{"compound": "LaY", "space_group": "P-6m2", "system": "(11-20) surface, 5.3 Å film", "method": "vdW-DF-C09", "remark": "doubtful: it includes the strain energy of another functional's geometry", "surface energy γ [J/m2]": 1.24}